Computed values

formula & system & theory & remark & result \\
\hline
the reaction CNH* → NH* + C* on Si/Ti-terminated Ti5Si3(0001) & - & RPBE//rev-vdW-DF2 & the program warned about an electronic state; an adsorbed atom has sunk below the surface; no saddle was found on the path & E_a along the proposed path (from the adsorbed reactant) 0.00 eV \\
reaction Cu(CH3N(CH2)CH2CH(CH3)O)(dmap)* → Cu(dmap)* + CH3N(CH2)CH2CH(CH3)O* on Al/Cu-terminated θ-CuAl2(101) & dmap: 1-dimethylamino-2-propoxide & optB88-vdW//rev-vdW-DF2 & the same calculation in rev-vdW-DF2 missed its lab check; the surface itself rearranges; no saddle was found on the path & E_a along the proposed path (from the adsorbed reactant) 0.00 eV \\
Al(CH3CH(CH2)CH3)(Cp)* → Al(CH3CH(CH2)CH3)* + (Cp)* at the Al-terminated Ni2Al3(10-11) surface & - & rev-vdW-DF2 & this method missed its lab check; no saddle, as the path falls straight to the products & E_a along the proposed path (from the adsorbed reactant) 0.20 eV \\
TaCl5* → TaCl4* + Cl* on TaSi2(10-12), Si-terminated, 6.5 CH3 nm⁻² precoverage & 1.53 nm² cell & rev-vdW-DF2 & this method missed its lab check on clean surfaces' barriers; the surface itself rearranges; the layer rearranges into a higher form than its reference, and a lower one may exist; getting through the layer probably has a higher barrier; no saddle, and the path may rise further & E_a along the proposed path (from the adsorbed reactant) 0.66 eV; highest energy on the proposed pathway, relative to the vapor-phase reactant 0.05 eV \\
N elimination from adsorbed CH3C(CH2)(CH3)N to adsorbed CH3C(CH2)CH3 on Si-terminated Mo3Si(110) already carrying 14.8 N/nm² & 1.35 nm² cell & RPBE//rev-vdW-DF2 & the surface itself rearranges; the layer rearranges into a lower form than its reference; the layer has a lower arrangement that the search missed; counts from the reactant's rearranged layer; the top may be too high, as its layer is in a higher form than the reactant's; may include a further rebuilding of the surface; no saddle, and the path may rise further & E_a along the proposed path (from the adsorbed reactant) 1.50 eV; maximum energy along the proposed path relative to the separately adsorbed products 0.24 eV \\
the reaction Ta(CH3)3(NH2)Cl2* → Ta(CH3)2(NH2)Cl2* + CH3* on N-terminated ε-TaN(10-11) & - & rev-vdW-DF2 & this method missed its lab check; a bond is so stretched that an adsorbate may be little more than its pieces; a pose with a barely broken bond is lower; no saddle was found on the path; further bonds break past the saddle & E_a along the proposed path (from the adsorbed reactant) 0.00 eV \\
reaction Al(iPr-amd)I* → Al(iPr-amd)* + I* on Al-terminated NiAl(100) & iPr-amd: N,N'-diisopropylacetamidinate & r²SCAN+rVV10//rev-vdW-DF2 & the same calculation in rev-vdW-DF2 missed its lab check; the barrier may be far too high, as the top wasn't joined to the reactant; no saddle, as the path falls straight to the products & E_a along the proposed path (from the adsorbed reactant) 0.44 eV \\
reaction Al(CH3CH(CH2)CH3)2(CH3O)* → Al(CH3CH(CH2)CH3)(CH3O)* + CH3CH(CH2)CH3* on Al-terminated D023-ZrAl3(110) & - & RPBE//rev-vdW-DF2 & no saddle, as the path falls straight to the products; the top lies below the separated reactants or products & E_a along the proposed path (from the adsorbed reactant) -0.01 eV; highest energy on the proposed pathway, relative to the vapor-phase reactant -0.65 eV \\